Computed values

At the r²SCAN level, LaZrNO2 (#51) (in the LaTiNO2 lattice) (remark: doubtful) shows a directionally averaged hole effective mass (harmonic mean) of 0.570 m0.
At the GGA-PBEsol level, WPt6Ti5 (#65) shows an average DOS within approximately ±0.4 eV of the Fermi level of 0.800 states/eV per atom, a shear modulus (VRH average) of 110.2 GPa, a VRH-averaged elastic modulus E of 285.5 GPa, a ν_VRH of 0.296, a polycrystalline longitudinal elastic wave velocity vl of 5.077 km/s and a vt (polycrystal) of 2.733 km/s.
According to r²SCAN, CsRbNaYCl6 (#216) (-2.4% biaxial strain parallel to (001)) has a me* of 1.38 m0.
According to GGA-PBEsol, Fe4Pt3Mn (Pmmm) has a volume of 13.1 Å3/atom.
According to PET-MAD-S 1.6 (machine-learned potential), copper cadmium germanium sulfide (#1) has a bulk modulus K of 70 GPa.
At the GGA-PBEsol level, Rb2VBr5 (#107) (uniaxial strain ∥ [001]: -2.4%) shows a spin polarisation of the electronic states near the Fermi level of 100 %, a largest atomic spin magnetic moment of 1.865 μB, an E_strained − E_unstrained of 0.507 meV per atom and a uniaxial stress σ (positive in tension) of -0.187 GPa.
According to r²SCAN, PbGeP2 (#122) has a mass per unit volume of 5.933 g/cm³, an average nearest-neighbor distance of 2.481 Å, an a-axis length of 6.773 Å, a c-axis length of 8.341 Å and an average of the 4 shortest interatomic distances from the Pb site of 2.955 Å.
At the PET-OMat-S (machine-learned potential) level, Ir3Ni4 (#12) shows a bulk modulus K of 257 GPa.